When a Ga atom (neighbours O at 1.88, 1.91, 1.96 and 2.04 Å; H at 1.71 Å; nearest metal Ga at 2.89 Å; 1.71 Å from the defect) at an O vacancy holding one H (charge 0; as H on metal; the missing O was bonded to 3 Ga; nearest metals Ga at 1.7 Å, Ga at 1.9 Å, Ga at 2.1 Å, Ga at 3.4 Å and Ga at 3.5 Å) in amorphous Ga-Zn oxide (Ga:Zn = 5:1) is calculated with HSE06 on r²SCAN geometries (remark: not checked against measurements; a learned potential made the glass; it may ionize in a larger cell; this method's Ga and In couplings were 30 to 70% too small in two measured radicals; the isotropic part lacks core polarization; this form is never the stable one in HSE06), the isotropic hyperfine coupling a_iso of gallium-69 is 738 MHz, the smallest-magnitude principal component of the ⁶⁹Ga HFC tensor is 704 MHz, the ⁶⁹Ga hyperfine coupling Ayy (intermediate-magnitude principal value) is 706 MHz and the ⁶⁹Ga hyperfine coupling Azz (largest-magnitude principal value) is 804 MHz.

When a Ga atom (neighbours O at 1.82, 1.86 and 1.86 Å; nearest metal Zn at 2.96 Å; 2.03 Å from the defect) with the most spin in its sphere at an O vacancy holding one H (charge 0; as H on metal; the missing O was bonded to 1 In, 1 Ga and 1 Zn; nearest metals Ga at 2.0 Å, In at 2.0 Å, Zn at 2.1 Å, Zn at 2.8 Å and Ga at 3.0 Å) in amorphous InGaZnO4 (cooled at 3 K/ps) is calculated with HSE06 on r²SCAN geometries (remark: not checked against measurements; a learned potential made the glass; it may ionize in a larger cell; this method's Ga and In couplings were 30 to 70% too small in two measured radicals; the isotropic part lacks core polarization; this form is never the stable one in HSE06), the isotropic hyperfine coupling a_iso of gallium-69 is 1561 MHz, the smallest-magnitude principal component of the ⁶⁹Ga HFC tensor is 1505 MHz, the ⁶⁹Ga hyperfine coupling Ayy (intermediate-magnitude principal value) is 1509 MHz and the ⁶⁹Ga hyperfine coupling Azz (largest-magnitude principal value) is 1668 MHz.

When a Ga atom (neighbours O at 1.82, 1.84, 1.84 and 1.87 Å; nearest metal Ga at 3.06 Å; 4.54 Å from the defect) at an O vacancy (charge +1; the missing O was bonded to 3 Ga; nearest metals Ga at 1.7 Å, Ga at 2.5 Å, Ga at 2.6 Å, Ga at 3.6 Å and Ga at 3.6 Å) in amorphous Ga2O3 is calculated with LAK on r²SCAN geometries (remark: not checked against measurements; a learned potential made the glass; the isotropic part lacks core polarization; this form is never the stable one in HSE06), the isotropic hyperfine coupling a_iso of gallium-69 is 46.2 MHz, the smallest-magnitude principal component of the ⁶⁹Ga HFC tensor is 44.0 MHz, the ⁶⁹Ga hyperfine coupling Ayy (intermediate-magnitude principal value) is 44.4 MHz and the ⁶⁹Ga hyperfine coupling Azz (largest-magnitude principal value) is 50.3 MHz.

When a Ga atom (neighbours O at 1.80, 1.83 and 1.89 Å; nearest metal Ga at 3.17 Å; 1.89 Å from the defect) with the most spin in its sphere at an O vacancy (charge +1; the missing O was bonded to 2 Ga and 1 Zn; nearest metals Ga at 1.9 Å, Zn at 2.0 Å, Ga at 2.2 Å, Ga at 3.7 Å and Zn at 3.9 Å) in amorphous In-Ga-Zn-O (In:Ga:Zn = 1:3:2) is calculated with LAK on r²SCAN geometries (remark: not checked against measurements; a learned potential made the glass; the isotropic part lacks core polarization; this form is never the stable one in HSE06), the isotropic hyperfine coupling a_iso of gallium-69 is 829 MHz, the smallest-magnitude principal component of the ⁶⁹Ga HFC tensor is 777 MHz, the ⁶⁹Ga hyperfine coupling Ayy (intermediate-magnitude principal value) is 777 MHz and the ⁶⁹Ga hyperfine coupling Azz (largest-magnitude principal value) is 932 MHz.